DFT results

formula	space group	system	method	remark	result
FePt₈	-	(100) film, around 8 Å thick, {110} surface in the parent cubic setting, substitutional Cu on the outermost Pt sites	GGA-PBEsol	-	electronic density of states near the Fermi level (within about 0.2 eV) 0.706 states/eV per atom; spin polarisation in the vicinity of the Fermi level -18.61 %; maximum spin magnetic moment on a single atom 3.201 μ_B
Sc4NiCu3	P4/mmm	(110) surface, 11.2 Å film	GGA-PBEsol	-	electronic density of states near the Fermi level (within about 0.2 eV) 0.835 states/eV per atom
Rh₈Pd	I4/mmm, #139	-	WC	-	electronic density of states near the Fermi level (within about 0.2 eV) 1.485 states/eV per atom
TaW₂(100) slab	C2/m, #12	film thickness 9.6 Å	r2SCAN meta-GGA	-	electronic density of states near the Fermi level (within about 0.2 eV) 1.005 states/eV per atom
SnMoSe₄	Cm, #8	sheet, 4-layer-thick film	HSE06 hybrid DFT	-	electronic density of states near the Fermi level (within about 0.2 eV) 0.303 states/eV per atom
MgRh₄Ge₆(001) slab	I4̄2m, #121	film thickness 4.5 Å	optPBE-vdW	doubtful	electronic density of states near the Fermi level (within about 0.2 eV) 0.761 states/eV per atom
MgYAl(101̄0) slab	P6₃/mmc, #194	film thickness 4.4 Å	r2SCAN+SOC	-	electronic density of states near the Fermi level (within about 0.2 eV) 1.015 states/eV per atom
Mg2Si	P4/nmm	(100) surface, 8.3 Å film	BLYP	-	electronic density of states near the Fermi level (within about 0.2 eV) 0.176 states/eV per atom
Sr₂NiO₃Cl(100) slab	P4/nmm, #129	film thickness 5.7 Å	r2SCAN+rVV10	-	electronic density of states near the Fermi level (within about 0.2 eV) 0.183 states/eV per atom; spin polarisation in the vicinity of the Fermi level -5.95 %; maximum spin magnetic moment on a single atom 1.121 μ_B
Ca₃PdAl₃Ge₂(101̄0) slab	P6̄2m, #189	film thickness 12.0 Å	r2SCAN+SOC	-	electronic density of states near the Fermi level (within about 0.2 eV) 0.513 states/eV per atom
SrAu₂Al₂(100) slab	P4/nmm, #129	film thickness 8.9 Å	N12	-	electronic density of states near the Fermi level (within about 0.2 eV) 0.493 states/eV per atom
Co₅Se₈(001) slab	F4̄3m, #216	film thickness 9.7 Å	r2SCAN-L	-	electronic density of states near the Fermi level (within about 0.2 eV) 0.615 states/eV per atom
VPt₄(100) slab	I4/m, #87	film thickness 9.2 Å	HSE06 hybrid DFT	-	electronic density of states near the Fermi level (within about 0.2 eV) 0.467 states/eV per atom
ordered MnAs₀.₅Sb₀.₅	P6̄m2, #187	-	PBEsol+SOC	-	electronic density of states near the Fermi level (within about 0.2 eV) 0.631 states/eV per atom; maximum spin magnetic moment on a single atom 3.360 μ_B; maximum absolute site-resolved orbital moment m_orb 0.039 μ_B
LaRuSn	-	(001) film, slab thickness of about 10 Å, indexed in the ordered cell, La atoms nearest the surface replaced with Ce	HSE06 hybrid DFT	-	electronic density of states near the Fermi level (within about 0.2 eV) 0.438 states/eV per atom
Zr2AuAg	P4/mmm	-	HSEsol+SOC	-	electronic density of states near the Fermi level (within about 0.2 eV) 0.929 states/eV per atom; average electron speed at the Fermi level 5.260 10⁵ m/s
ruthenium trioxide(112̄0) slab	P6₃22, #182	film thickness 7.1 Å	r2SCAN meta-GGA	-	electronic density of states near the Fermi level (within about 0.2 eV) 0.558 states/eV per atom
Ba2SrPd	Immm	(010) surface, 6.1 Å film	r2SCAN meta-GGA	-	electronic density of states near the Fermi level (within about 0.2 eV) 0.984 states/eV per atom
Au3GeSb	P-1	-	HSE06 hybrid DFT	-	electronic density of states near the Fermi level (within about 0.2 eV) 0.275 states/eV per atom
Au₂Ag₃	Immm, #71	-	v2-sregTM	-	electronic density of states near the Fermi level (within about 0.2 eV) 0.259 states/eV per atom
Ti₄BiN₂S(112̄0) slab	P6̄m2, #187	film thickness 4.8 Å	WC	-	electronic density of states near the Fermi level (within about 0.2 eV) 0.767 states/eV per atom
HfPtSi₂(010) slab	Pmn2₁, #31	film thickness 11.4 Å	r2SCAN meta-GGA	doubtful	electronic density of states near the Fermi level (within about 0.2 eV) 0.293 states/eV per atom
V₅W₄Ru	-	(101) film, around 9 Å thick, {510} surface in the parent cubic setting, substitutional Ta on the outermost V sites	HSE06 hybrid DFT	-	electronic density of states near the Fermi level (within about 0.2 eV) 0.536 states/eV per atom
In2Ge	Fm-3m	(110) surface, 11.9 Å film	GGA-PBEsol	-	electronic density of states near the Fermi level (within about 0.2 eV) 0.575 states/eV per atom